Simulation summary

diffusion of the pair of substitutional P and a vacancy on Ti sites along the (113) twin boundary in C54 TiSi2, a < b < c
functional: RPBE
remark: not checked against measurements; a path might leave an antisite behind; may depend on the cell's width; a lower path may exist
migration energy in the plane, orthogonal to [1$\bar{1}$0]: 4.32 eV

MoO(NH$_2$)Cl$_3$ + NH$_3$ → MoO(NH$_2$)$_2$Cl$_2$ + HCl (gas-phase protonolysis)
functional: collision-limit rate theory on PBE0-D3(BJ)//ωB97X-D3(BJ)
remark: the same calculation in ωB97M-V missed its lab check on rates; no saddle was found, and the real rate may be far lower; a second search found a slower path, over a saddle
log10 of the upper-bound bimolecular rate constant in cm³/(molecule·s) at 100 °C (high-pressure limit): -13.3
log10 of the upper-bound bimolecular rate constant in cm³/(molecule·s) at 200 °C (high-pressure limit): -12.6
log10 of the upper-bound bimolecular rate constant in cm³/(molecule·s) at 300 °C (high-pressure limit): -12.1
log10 of the upper-bound bimolecular rate constant in cm³/(molecule·s) at 400 °C (high-pressure limit): -11.7

SiHCl$_3$/PtSi(011) (b < a < c setting, Si-terminated) with 6.3 Cl/nm² preadsorbed, simulation cell of 1.58 nm² in the surface plane
functional: optB88-vdW//rev-vdW-DF2
remark: the same calculation in rev-vdW-DF2 missed its lab check on clean surfaces
adsorption energy E$_{ads}$ (negative = bound): -0.45 eV
ΔE$_{ads}$ relative to the clean surface (positive = weaker adsorption): 0.04 eV

O vacancy with added NH near the interface of HfO2/SiO2 on Si(001), in amorphous SiO$_2$, 0.1 Å from interface 1, where the upper (001) face of Si meets SiO$_2$
functional: HSE06
remark: one site in one model; not checked against measurements
NH-radical binding energy (bound if >0), q = 0 before and after binding: 5.23 eV
E$_b$ (positive = bound) vs. free NH radical, E$_F$ = E$_{VBM}$ of Si: 5.23 eV
binding energy of NH relative to the free radical (positive = bound), Fermi energy at the Si gap centre: 5.23 eV
E$_b$ relative to an isolated NH radical (positive if bound), E$_F$ at the conduction-band minimum of Si: 5.23 eV

h-BN, B-site Si next to the B vacancy, at the measured lattice, charge -1, spin 1/2, about C1 symmetry, nucleus: Si with 4 N at 1.64 to 1.92 Å, part of the defect, 4.01 Å from the atom with the most spin
functional: r²SCAN on HSE06 geometries
remark: the isotropic part lacks core polarization
²⁹Si isotropic hyperfine coupling constant: 0.37 MHz
anisotropic ²⁹Si hyperfine constant b (A∥ = a + 2b): 0.34 MHz

F diffusion in fcc Ir along the Σ3 (112) symmetric tilt grain boundary with tilt axis [1$\bar{1}$0]
functional: r2SCAN
remark: this method missed its lab check
segregation energy referenced to the solute's lowest-energy site in bulk Ir (negative values favor segregation): -1.44 eV

reaction of H$_3$PO$_4$ with Ga(OH)$_2$(H$_2$O)–OGa(OH)$_2$(H$_2$O) (model compound for Ga$_2$O$_3$) that cleaves the Ga–O linkage in aqueous solution, microsolvated by 3 extra waters, 1 mol/L etchant, metal binds the entering ligand first
functional: PBE0-D3(BJ)/SMD//B3LYP-D4
remark: this method missed its lab check; the change with temperature is unreliable; the metal has fewer neighbors than in many solids, so may react far more easily than its film; the metal may hold too few waters; ωB97M-V's barriers on metals are below measured ones; forms with a further bridge, which can be much lower, were left out
log10 of the reaction rate per bond in 1/s from the Eyring equation at 160 °C with 1 M etchant: 9.3

amorphous Ga-Zn mixed oxide with a molar Ga-to-Zn ratio of 5:1, O atom (bonded to 3 Ga; 3.08 Å from the defect) at an O vacancy (charge 0; the missing O was bonded to 3 Ga; nearest metals Ga at 1.2 Å, Ga at 1.7 Å, Ga at 2.6 Å, Ga at 3.1 Å and Ga at 3.1 Å)
functional: HSE06 on r²SCAN geometries
remark: such values missed their lab check; a learned potential made the glass; includes a lasting rearrangement of the glass
¹⁷O quadrupole coupling constant (C_Q): 6.00 MHz